{"formula": "ScMnCo4Al2", "sg": "I41/amd", "case": "(001) surface", "xc": "DFT-r2SCAN", "surface energy per unit area [J/m²]": 2.25}